DFT results

When the point defect B_C (site 1 of 3) in Ti5ZrC6 [P-3m1] (substituted fraction x = 1/24) is calculated with PBEsol, the DOS within ~0.4 eV of EF is 0.173 states/eV per atom.
When the point defect Sc_Ba in TaBaSe3 [P6_3/mmc] (substituted fraction x = 1/6) is calculated with BEEF-vdW, the DOS within ~0.4 eV of EF is 0.418 states/eV per atom.
When LaY14Zr [P4/mmm] is calculated with LDA, the DOS within ~0.4 eV of EF is 1.608 states/eV per atom.
We ran r2SCAN+D3(BJ) on the point defect Al_Ti in ordered Zr0.5Ti0.5Se0.5Te1.5 [Pm] (substituted fraction x = 1/4) and found that its DOS within ~0.4 eV of EF is 0.278 states/eV per atom.
When the point defect Nb_U (10-fold site) in Al2U3Si3 [I4cm] (substituted fraction x = 1/12) is calculated with PBEsol, the DOS within ~0.4 eV of EF is 1.604 states/eV per atom, the DOS spin polarization near EF is 10.53 %, the total spin moment ms of the cell is 2.235 μ_B and the maximum spin magnetic moment on a single atom is 1.302 μ_B.
When the point defect V_S^0 (site 4 of 4) in ordered In1.5Ga1.5S4 [Imm2] (28-atom simulation cell) is calculated with r2SCAN (remark: doubtful: the average over energy may be far from the value at the Fermi level itself, and can even change the other way), the DOS within ~0.4 eV of EF is 0.193 states/eV per atom.
We ran MS-PBEl on the point defect H_i^0 in Al3IrMg2 [R-3m] (24-atom simulation cell) and found that its DOS within ~0.4 eV of EF is 0.334 states/eV per atom.
We ran r2SCAN on the point defect Sc_In (site 1 of 2) in In3Te4 [R-3m] (16.7% Sc-doped) and found that its DOS within ~0.4 eV of EF is 0.315 states/eV per atom.